Computed values

Compound & Space group & Case & Method & Result \\
\hline
CdZn$_{5}$S$_{3}$Se$_{3}$ & R3 & - & DD-RSH-CAM & calculated largest energy gap near the Fermi level 2.843 eV; calculated gap between the highest occupied and lowest unoccupied levels 2.843 eV \\
ScZn2Ga2 & I4/mmm & - & DFT (PBEsol) & elastic stiffness c33 182.1 GPa; elastic stiffness c44 53.71 GPa; Hill-averaged Poisson ratio 0.265; isotropic aggregate V$_{P}$ 4.999 km/s; polycrystalline shear wave velocity 2.825 km/s; Debye temperature (elastic) 367.5 K \\
AcZnAsO (1 0 0) surface & P4/nmm & 8.3 Å film & HSE06 hybrid DFT & calculated E$_{g}$ 1.73 eV \\
Ca$_{3}$FeN$_{3}$ (0 0 1) surface & Cmcm & 12.4 Å film & vdW-DF-cx & net magnetization 0.36 μ_B/atom \\
Ag$_{5}$Al$_{2}$ (0001) surface & R$\bar{3}$m & 15.8 Å film & optB88-vdW & near-Fermi-level density of states (DOS, window half-width ≈ 0.2 eV) 0.288 states/eV per atom \\
V$_{2}$Fe$_{2}$PtNi$_{3}$ & I4mm & - & MACE-MPA-0 (machine-learned potential) & volume 12.3 Å^3/atom \\
Ir$_{5}$Al$_{6}$ & Immm & - & SevenNet-0 (machine-learned potential) & bulk modulus B 165 GPa \\
Ba$_{2}$SrB$_{2}$O$_{6}$ & R$\bar{3}$m & substitutional Zn on the B site, 1 in 8 & r2SCAN meta-GGA & net spin magnetisation per cell 1 Bohr magnetons; largest single-site spin moment (m$_{max}$) 0.195 Bohr magnetons \\
InSbSTe$_{2}$ & P1 & neutral Sb antisite on the S site (6-fold site), 30-atom cell, from the pure elements & PET-OMat-S+D3(BJ) (machine-learned potential) & formation energy 1.21 eV \\
BaPb3 & - & (0001) film, about 14 Å thick, with Sb for the outermost Pb & HISS & near-Fermi-level density of states (DOS, window half-width ≈ 0.2 eV) 0.531 states/eV per atom \\
BaGa$_{4}$O$_{7}$ & C2/c & neutral vacant O site (site 2 of 4), 24-atom cell, from the pure elements & HSE06 hybrid DFT & formation energy 4.41 eV \\
Cu$_{2}$Ni$_{3}$Ge$_{2}$ & R$\bar{3}$m & neutral interstitial H, 28-atom cell & r2SCAN meta-GGA & near-Fermi-level density of states (DOS, window half-width ≈ 0.4 eV) 0.390 states/eV per atom \\
CdZn$_{2}$Se$_{3}$ (11$\bar{2}$0) surface & P3m1 & 4.1 Å film & r2SCAN meta-GGA & electron affinity (EA) 3.44 eV \\
Pd$_{3}$Au$_{4}$ (0 1 0) surface & Immm & 7.9 Å film & HSE06 hybrid DFT & near-Fermi-level density of states (DOS, window half-width ≈ 0.2 eV) 0.286 states/eV per atom \\
YSc$_{2}$Al & P4/mmm & neutral Sc antisite on the Al site, 32-atom cell & r2SCAN meta-GGA & near-Fermi-level density of states (DOS, window half-width ≈ 0.4 eV) 1.209 states/eV per atom \\
Li$_{2}$ZnSi (0001) surface & P6$_{3}$/mmc & 8.1 Å film & MS-PBEl & calculated E$_{g}$ 0.00 eV \\